Relaxed structures from a DFT study of these cases:
- H2 adsorbed on TiN(111), with a full layer of O in the places of the next N, and H on one O in three, carrying the product of O-H* + RuCpEt(CO)2 → O-RuEt(CO)2* + CpH
- the reaction RuEt(CO)2* + H2 → RuH(CO)2* + C2H6 on TiN(111), with a full layer of O in the places of the next N, and H on one O in three, carrying the product of O-H* + RuCpEt(CO)2 → O-RuEt(CO)2* + CpH

They can include metastable forms and reference structures, such as a clean host or a free molecule. Learned potentials proposed many of the starting structures, and made any amorphous part.

A slab (C4H10N36O26RuTi48), relaxed in r2SCAN+rVV10 with the first 48 atoms held:
125
Lattice="10.3475 0 0 -5.1737 8.9612 0 0 0 27.5" pbc="T T F"
O 1.725 0 6
O 6.898 0 6
O -0.862 1.494 6
O 4.311 1.494 6
O 1.725 2.987 6
O 6.898 2.987 6
O -0.862 4.481 6
O 4.311 4.481 6
O -3.449 5.974 6
O 1.725 5.974 6
O -0.862 7.468 6
O 4.312 7.468 6
Ti 3.449 0 6.95
Ti 8.623 0 6.95
Ti 0.862 1.494 6.95
Ti 6.036 1.494 6.95
Ti -1.725 2.987 6.95
Ti 3.449 2.987 6.95
Ti 0.862 4.481 6.95
Ti 6.036 4.481 6.95
Ti -1.725 5.974 6.95
Ti 3.449 5.974 6.95
Ti -4.311 7.468 6.95
Ti 0.862 7.468 6.95
N 0 0 8.169
N 5.174 0 8.169
N 2.587 1.494 8.169
N 7.761 1.494 8.169
N 0 2.987 8.169
N 5.174 2.987 8.169
N -2.587 4.481 8.169
N 2.587 4.481 8.169
N 0 5.974 8.169
N 5.174 5.974 8.169
N -2.587 7.468 8.169
N 2.587 7.468 8.169
Ti 1.725 0 9.389
Ti 6.898 0 9.389
Ti -0.862 1.494 9.389
Ti 4.311 1.494 9.389
Ti 1.725 2.987 9.389
Ti 6.898 2.987 9.389
Ti -0.862 4.481 9.389
Ti 4.311 4.481 9.389
Ti -3.449 5.974 9.389
Ti 1.725 5.974 9.389
Ti -0.862 7.468 9.389
Ti 4.312 7.468 9.389
N 0.859 1.495 10.61
N 6.036 1.502 10.609
N -1.719 2.986 10.619
N 3.456 2.991 10.61
N 0.86 4.474 10.617
N 6.036 4.48 10.616
N -1.725 5.973 10.608
N 3.445 5.975 10.619
N 0.864 7.465 10.61
N 6.035 7.466 10.608
N -1.727 8.959 10.604
N 3.445 8.956 10.615
Ti 5.182 0.007 11.819
Ti 10.342 -0.001 11.834
Ti 2.586 1.507 11.819
Ti 7.753 1.492 11.841
Ti -2.58 4.482 11.839
Ti 2.586 4.469 11.85
Ti 0.002 5.968 11.837
Ti 5.172 5.981 11.835
Ti -2.594 7.457 11.836
Ti 2.569 7.466 11.848
Ti 0.012 2.97 11.855
Ti 5.177 2.993 11.853
N 4.322 1.515 13.047
N -0.863 7.44 13.03
N -3.469 8.95 13.031
N -0.86 1.507 13.071
N 1.71 2.987 13.077
N 6.884 2.984 13.073
N -0.865 4.483 13.082
N 4.315 4.463 13.075
N -3.443 5.985 13.072
N 1.734 5.982 13.072
N 4.311 7.465 13.076
N 1.734 8.948 13.07
Ti 3.461 0.004 14.113
Ti 0.903 1.43 14.24
Ti 6.073 4.545 14.249
Ti 0.785 7.469 14.24
Ti 8.678 0.063 14.255
Ti 6.067 1.417 14.253
Ti 3.367 2.966 14.261
Ti 8.54 2.991 14.258
Ti 0.887 4.558 14.259
Ti 3.489 5.899 14.254
Ti -1.729 5.973 14.321
Ti 6.029 7.461 14.307
O 2.611 1.409 15.341
O 7.753 1.488 15.262
O -2.583 4.486 15.269
O 2.586 4.469 15.269
O -0.008 5.986 15.274
O 5.172 5.978 15.263
O -2.561 7.546 15.337
O -5.171 8.954 15.259
O -0.054 8.954 15.281
O 0 2.98 15.385
O 5.175 2.984 15.388
O 2.582 7.465 15.383
H 0.026 2.995 16.349
H 2.58 7.454 16.347
H 5.207 3.027 16.352
Ru -1.809 8.953 16.882
H 6.001 7.101 17.286
H 0.963 0.698 17.376
H 1.703 3.699 17.58
C 4.085 1.312 17.899
C 1.591 0.055 18.002
C -1.092 7.681 17.991
H 1.348 3.393 18.161
C -4.225 7.66 18.213
O 4.569 2.183 18.483
O -0.617 6.895 18.681
H 5.124 7.782 18.652
H -3.646 7.043 18.903
H 1.752 0.555 18.958

A slab (C4H10N36O26RuTi48), relaxed in r2SCAN+rVV10 with the first 48 atoms held:
125
Lattice="10.3475 0 0 -5.1737 8.9612 0 0 0 27.5" pbc="T T F"
O 1.725 0 6
O 6.898 0 6
O -0.862 1.494 6
O 4.311 1.494 6
O 1.725 2.987 6
O 6.898 2.987 6
O -0.862 4.481 6
O 4.311 4.481 6
O -3.449 5.974 6
O 1.725 5.974 6
O -0.862 7.468 6
O 4.312 7.468 6
Ti 3.449 0 6.95
Ti 8.623 0 6.95
Ti 0.862 1.494 6.95
Ti 6.036 1.494 6.95
Ti -1.725 2.987 6.95
Ti 3.449 2.987 6.95
Ti 0.862 4.481 6.95
Ti 6.036 4.481 6.95
Ti -1.725 5.974 6.95
Ti 3.449 5.974 6.95
Ti -4.311 7.468 6.95
Ti 0.862 7.468 6.95
N 0 0 8.169
N 5.174 0 8.169
N 2.587 1.494 8.169
N 7.761 1.494 8.169
N 0 2.987 8.169
N 5.174 2.987 8.169
N -2.587 4.481 8.169
N 2.587 4.481 8.169
N 0 5.974 8.169
N 5.174 5.974 8.169
N -2.587 7.468 8.169
N 2.587 7.468 8.169
Ti 1.725 0 9.389
Ti 6.898 0 9.389
Ti -0.862 1.494 9.389
Ti 4.311 1.494 9.389
Ti 1.725 2.987 9.389
Ti 6.898 2.987 9.389
Ti -0.862 4.481 9.389
Ti 4.311 4.481 9.389
Ti -3.449 5.974 9.389
Ti 1.725 5.974 9.389
Ti -0.862 7.468 9.389
Ti 4.312 7.468 9.389
N 0.859 1.495 10.611
N 6.036 1.502 10.608
N -1.719 2.986 10.619
N 3.455 2.991 10.611
N 0.861 4.474 10.616
N 6.035 4.48 10.615
N -1.725 5.973 10.608
N 3.445 5.975 10.62
N 0.865 7.465 10.609
N 6.034 7.466 10.608
N -1.728 8.959 10.604
N 3.445 8.956 10.615
Ti 5.182 0.007 11.817
Ti 10.342 0 11.836
Ti 2.586 1.507 11.82
Ti 7.752 1.491 11.839
Ti -2.582 4.483 11.837
Ti 0.003 5.968 11.834
Ti 5.173 5.981 11.837
Ti -2.594 7.458 11.836
Ti 2.57 7.465 11.848
Ti 0.012 2.97 11.855
Ti 5.176 2.994 11.854
Ti 2.586 4.469 11.853
N 4.322 1.516 13.047
N -0.862 7.441 13.028
N -3.47 8.95 13.033
N -0.859 1.505 13.07
N 1.709 2.986 13.081
N 6.881 2.984 13.071
N -0.863 4.484 13.078
N 4.315 4.462 13.078
N -3.444 5.985 13.072
N 1.735 5.981 13.073
N 4.312 7.465 13.078
N 1.735 8.949 13.069
Ti 3.461 0.005 14.111
Ti 0.905 1.429 14.247
Ti 8.541 2.99 14.246
Ti 0.786 7.469 14.236
Ti 8.679 0.065 14.256
Ti 6.068 1.418 14.252
Ti 3.366 2.964 14.267
Ti 6.073 4.545 14.252
Ti 0.888 4.56 14.264
Ti 3.491 5.899 14.256
Ti -1.73 5.969 14.313
Ti 6.028 7.458 14.31
O 2.619 1.4 15.347
O 7.754 1.49 15.26
O -2.581 4.485 15.268
O 2.585 4.469 15.268
O -0.01 5.988 15.272
O 5.173 5.981 15.269
O -2.554 7.54 15.333
O -5.171 8.958 15.263
O -0.051 8.955 15.278
O -0.011 2.986 15.376
O 5.175 2.981 15.391
O 2.58 7.466 15.383
H -0.081 2.994 16.339
H 2.572 7.454 16.346
H 5.206 3.014 16.356
Ru -1.775 8.898 16.88
H -4.191 8.237 17.34
H 1.156 1.889 17.39
H -1.643 3.86 17.595
C 4.136 1.22 17.941
C -1.055 7.591 17.936
C -3.546 8.825 17.997
H -1.298 3.491 18.144
C 1.048 1.24 18.262
H -0.018 1.177 18.508
O 4.645 2.067 18.539
O -0.598 6.782 18.612
H -3.417 8.279 18.932
H 1.552 1.738 19.094

A slab (C4H8N36O26RuTi48), relaxed in r2SCAN+rVV10 with the first 48 atoms held:
123
Lattice="10.3475 0 0 -5.1737 8.9612 0 0 0 27.5" pbc="T T F"
O 1.725 0 6
O 6.898 0 6
O -0.862 1.494 6
O 4.311 1.494 6
O 1.725 2.987 6
O 6.898 2.987 6
O -0.862 4.481 6
O 4.311 4.481 6
O -3.449 5.974 6
O 1.725 5.974 6
O -0.862 7.468 6
O 4.312 7.468 6
Ti 3.449 0 6.95
Ti 8.623 0 6.95
Ti 0.862 1.494 6.95
Ti 6.036 1.494 6.95
Ti -1.725 2.987 6.95
Ti 3.449 2.987 6.95
Ti 0.862 4.481 6.95
Ti 6.036 4.481 6.95
Ti -1.725 5.974 6.95
Ti 3.449 5.974 6.95
Ti -4.311 7.468 6.95
Ti 0.862 7.468 6.95
N 0 0 8.169
N 5.174 0 8.169
N 2.587 1.494 8.169
N 7.761 1.494 8.169
N 0 2.987 8.169
N 5.174 2.987 8.169
N -2.587 4.481 8.169
N 2.587 4.481 8.169
N 0 5.974 8.169
N 5.174 5.974 8.169
N -2.587 7.468 8.169
N 2.587 7.468 8.169
Ti 1.725 0 9.389
Ti 6.898 0 9.389
Ti -0.862 1.494 9.389
Ti 4.311 1.494 9.389
Ti 1.725 2.987 9.389
Ti 6.898 2.987 9.389
Ti -0.862 4.481 9.389
Ti 4.311 4.481 9.389
Ti -3.449 5.974 9.389
Ti 1.725 5.974 9.389
Ti -0.862 7.468 9.389
Ti 4.312 7.468 9.389
N 0.859 1.495 10.611
N 6.036 1.502 10.609
N -1.719 2.986 10.619
N 3.456 2.991 10.61
N 0.86 4.474 10.617
N 6.036 4.48 10.615
N -1.725 5.973 10.608
N 3.445 5.975 10.619
N 0.864 7.465 10.61
N 6.035 7.466 10.608
N -1.727 8.959 10.604
N 3.445 8.956 10.615
Ti 5.182 0.007 11.819
Ti 10.341 -0.001 11.834
Ti 2.586 1.507 11.82
Ti 7.753 1.492 11.841
Ti -2.58 4.482 11.838
Ti 0.002 5.968 11.837
Ti 5.172 5.981 11.834
Ti -2.594 7.457 11.836
Ti 2.569 7.466 11.848
Ti 0.012 2.97 11.855
Ti 5.177 2.993 11.852
Ti 2.586 4.469 11.85
N 4.322 1.516 13.047
N -0.863 7.44 13.03
N -3.469 8.95 13.031
N -0.86 1.507 13.071
N 1.709 2.987 13.078
N 6.883 2.984 13.073
N -0.864 4.483 13.082
N 4.315 4.462 13.075
N -3.443 5.985 13.072
N 1.734 5.981 13.073
N 4.311 7.465 13.076
N 1.734 8.948 13.07
Ti 3.462 0.003 14.112
Ti 0.903 1.429 14.24
Ti 6.074 4.545 14.249
Ti 0.785 7.47 14.239
Ti 8.678 0.063 14.255
Ti 6.067 1.417 14.253
Ti 3.367 2.967 14.262
Ti 8.54 2.991 14.255
Ti 0.888 4.559 14.262
Ti 3.49 5.899 14.254
Ti -1.73 5.973 14.321
Ti 6.029 7.461 14.306
O 2.612 1.408 15.34
O 7.754 1.488 15.262
O -2.583 4.485 15.268
O 2.586 4.47 15.267
O -0.009 5.987 15.274
O 5.172 5.978 15.263
O -2.561 7.546 15.337
O -0.054 8.954 15.281
O 5.176 8.955 15.26
O 0 2.98 15.389
O 5.175 2.984 15.388
O 2.582 7.465 15.383
H 2.581 7.453 16.346
H -0.01 2.985 16.353
H 5.206 3.028 16.352
Ru -1.808 8.952 16.882
H 5.995 7.112 17.281
H 0.968 0.71 17.377
C 4.091 1.31 17.897
C 1.592 0.063 18.001
C -1.095 7.679 17.992
C -4.233 7.672 18.209
O 4.577 2.183 18.477
H 5.113 7.8 18.64
O -0.627 6.89 18.684
H -3.663 7.051 18.903
H 1.755 0.558 18.959

A slab (C2H4N36O26RuTi48), relaxed in r2SCAN+rVV10 with the first 48 atoms held:
117
Lattice="10.3475 0 0 -5.1737 8.9612 0 0 0 27.5" pbc="T T F"
O 1.725 0 6
O 6.898 0 6
O -0.862 1.494 6
O 4.311 1.494 6
O 1.725 2.987 6
O 6.898 2.987 6
O -0.862 4.481 6
O 4.311 4.481 6
O -3.449 5.974 6
O 1.725 5.974 6
O -0.862 7.468 6
O 4.312 7.468 6
Ti 3.449 0 6.95
Ti 8.623 0 6.95
Ti 0.862 1.494 6.95
Ti 6.036 1.494 6.95
Ti -1.725 2.987 6.95
Ti 3.449 2.987 6.95
Ti 0.862 4.481 6.95
Ti 6.036 4.481 6.95
Ti -1.725 5.974 6.95
Ti 3.449 5.974 6.95
Ti -4.311 7.468 6.95
Ti 0.862 7.468 6.95
N 0 0 8.169
N 5.174 0 8.169
N 2.587 1.494 8.169
N 7.761 1.494 8.169
N 0 2.987 8.169
N 5.174 2.987 8.169
N -2.587 4.481 8.169
N 2.587 4.481 8.169
N 0 5.974 8.169
N 5.174 5.974 8.169
N -2.587 7.468 8.169
N 2.587 7.468 8.169
Ti 1.725 0 9.389
Ti 6.898 0 9.389
Ti -0.862 1.494 9.389
Ti 4.311 1.494 9.389
Ti 1.725 2.987 9.389
Ti 6.898 2.987 9.389
Ti -0.862 4.481 9.389
Ti 4.311 4.481 9.389
Ti -3.449 5.974 9.389
Ti 1.725 5.974 9.389
Ti -0.862 7.468 9.389
Ti 4.312 7.468 9.389
N 0.862 1.49 10.61
N 6.033 1.5 10.613
N 3.458 2.986 10.608
N 8.621 2.984 10.615
N 0.861 4.474 10.609
N 6.035 4.481 10.614
N -1.729 5.976 10.61
N 3.45 5.984 10.613
N -4.309 7.468 10.612
N 0.863 7.468 10.612
N -1.725 8.955 10.61
N 3.445 8.958 10.613
Ti 5.181 0.008 11.821
Ti 2.594 1.494 11.824
Ti -0.002 2.975 11.826
Ti -2.582 4.484 11.827
Ti 2.596 4.483 11.817
Ti 0.001 5.964 11.817
Ti 5.173 5.975 11.844
Ti 2.569 7.472 11.846
Ti 5.163 8.958 11.832
Ti 7.753 1.484 11.854
Ti 5.18 2.994 11.853
Ti -2.588 7.465 11.852
N 1.706 2.994 13.045
N -0.871 7.465 13.048
N -0.861 1.506 13.066
N 4.316 1.492 13.067
N 6.876 2.977 13.077
N -0.869 4.475 13.062
N 4.319 4.471 13.064
N -3.443 5.984 13.076
N 1.74 5.98 13.052
N 4.322 7.469 13.081
N -3.456 8.949 13.06
N 1.733 8.949 13.067
Ti 0.885 1.427 14.24
Ti 3.371 3 14.229
Ti 0.893 4.55 14.231
Ti 0.804 7.473 14.211
Ti 3.442 0.028 14.265
Ti 8.665 0.056 14.255
Ti 6.053 1.407 14.272
Ti 8.535 2.977 14.253
Ti 6.07 4.545 14.256
Ti 3.502 5.911 14.251
Ti -1.734 5.95 14.304
Ti -4.294 7.471 14.337
O 2.556 1.535 15.192
O 2.579 4.483 15.24
O 0.002 5.949 15.204
O 0.003 0.006 15.263
O 7.753 1.484 15.263
O -2.578 4.478 15.262
O 5.175 5.979 15.268
O -0.001 2.994 15.372
O 5.158 2.974 15.387
O -2.504 7.479 15.351
O 2.579 7.458 15.382
O -0.039 8.888 15.361
H 0.023 3.013 16.337
H 2.552 7.455 16.346
H 5.117 2.953 16.352
H 3.341 0.816 17.108
Ru -1.097 8.318 17.161
C -0.288 6.59 17.636
O 0.166 5.671 18.154
C 5.018 0.28 18.397
O 5.63 0.924 19.135

A slab (C2H4N36O26RuTi48, net moment 1 μB), relaxed in r2SCAN+rVV10 with the first 48 atoms held:
117
Lattice="10.3475 0 0 -5.1737 8.9612 0 0 0 27.5" pbc="T T F"
O 1.725 0 6
O 6.898 0 6
O -0.862 1.494 6
O 4.311 1.494 6
O 1.725 2.987 6
O 6.898 2.987 6
O -0.862 4.481 6
O 4.311 4.481 6
O -3.449 5.974 6
O 1.725 5.974 6
O -0.862 7.468 6
O 4.312 7.468 6
Ti 3.449 0 6.95
Ti 8.623 0 6.95
Ti 0.862 1.494 6.95
Ti 6.036 1.494 6.95
Ti -1.725 2.987 6.95
Ti 3.449 2.987 6.95
Ti 0.862 4.481 6.95
Ti 6.036 4.481 6.95
Ti -1.725 5.974 6.95
Ti 3.449 5.974 6.95
Ti -4.311 7.468 6.95
Ti 0.862 7.468 6.95
N 0 0 8.169
N 5.174 0 8.169
N 2.587 1.494 8.169
N 7.761 1.494 8.169
N 0 2.987 8.169
N 5.174 2.987 8.169
N -2.587 4.481 8.169
N 2.587 4.481 8.169
N 0 5.974 8.169
N 5.174 5.974 8.169
N -2.587 7.468 8.169
N 2.587 7.468 8.169
Ti 1.725 0 9.389
Ti 6.898 0 9.389
Ti -0.862 1.494 9.389
Ti 4.311 1.494 9.389
Ti 1.725 2.987 9.389
Ti 6.898 2.987 9.389
Ti -0.862 4.481 9.389
Ti 4.311 4.481 9.389
Ti -3.449 5.974 9.389
Ti 1.725 5.974 9.389
Ti -0.862 7.468 9.389
Ti 4.312 7.468 9.389
N 0.862 1.493 10.612
N 6.033 1.498 10.611
N -1.72 2.985 10.611
N 3.453 2.986 10.611
N 0.86 4.475 10.61
N 6.035 4.48 10.611
N -1.727 5.977 10.611
N 3.446 5.979 10.61
N -4.309 7.468 10.612
N 0.863 7.468 10.611
N -1.727 8.958 10.612
N 3.447 8.957 10.611
Ti 5.176 0.004 11.827
Ti 10.342 0 11.832
Ti 2.588 1.496 11.832
Ti 7.759 1.49 11.836
Ti 0.004 2.981 11.839
Ti 5.177 2.994 11.839
Ti 2.589 4.482 11.832
Ti 7.763 4.474 11.823
Ti 0.002 5.967 11.822
Ti 5.166 5.972 11.826
Ti -2.586 7.468 11.848
Ti 2.58 7.47 11.84
N -0.855 1.506 13.065
N 4.31 1.489 13.072
N 1.707 2.987 13.063
N 6.881 2.983 13.061
N -0.864 4.481 13.066
N 4.318 4.467 13.061
N -3.445 5.98 13.061
N 1.734 5.984 13.058
N -0.874 7.468 13.062
N 4.313 7.467 13.07
N 1.733 8.949 13.062
N -3.444 8.954 13.071
Ti 8.659 0.064 14.249
Ti 6.068 1.422 14.247
Ti 3.373 2.992 14.242
Ti 8.547 2.981 14.244
Ti 0.902 4.544 14.245
Ti 6.07 4.544 14.244
Ti 3.492 5.911 14.245
Ti 0.791 7.468 14.236
Ti 3.455 0.026 14.318
Ti 0.895 1.429 14.265
Ti -1.711 5.947 14.3
Ti 6.01 7.471 14.302
O 2.589 1.508 15.239
O 2.587 4.483 15.249
O 7.754 4.47 15.237
O 0.012 5.972 15.237
O 7.756 1.491 15.251
O 5.176 5.972 15.256
O -2.584 7.451 15.298
O -0.003 8.952 15.26
O 5.167 8.957 15.253
O -0.009 3 15.382
O 5.171 2.984 15.378
O 2.587 7.466 15.379
H 5.161 2.974 16.343
H -0.057 3.077 16.347
H 2.582 7.465 16.343
H 2.342 0 17.472
Ru -2.26 7.389 17.457
C -1.521 5.618 17.627
O -1.019 4.604 17.863
C -2.116 7.72 19.253
O -2.031 7.963 20.375
